{"formula": "Tl2(BF4)F4", "sg": "C222, orthorhombic", "xc": "r2SCAN meta-GGA", "d_NN(B–F) [angstrom]": 1.40, "d_NN(Tl–F) [angstrom]": 2.17}
{"formula": "Sc2CoSi2", "sg": "Pbam, orthorhombic", "xc": "r2SCAN meta-GGA", "Weiss temperature [K]": -106}
{"formula": "Ba7Nb3O15", "sg": "P1", "xc": "r2SCAN meta-GGA", "elastic stiffness constant C11 [GPa]": 135, "elastic stiffness constant C12 [GPa]": 53.3, "elastic stiffness constant C13 [GPa]": 54.0, "elastic stiffness constant C22 [GPa]": 126, "elastic stiffness constant C23 [GPa]": 46.2, "elastic stiffness constant C33 [GPa]": 134}
{"formula": "HfRhCu2", "sg": "I4/mmm, tetragonal", "xc": "r2SCAN meta-GGA", "average Bader volume of Hf [Å^3]": 12.4, "average Bader volume of Rh [Å^3]": 18.0, "average Bader volume of Cu [Å^3]": 13.2}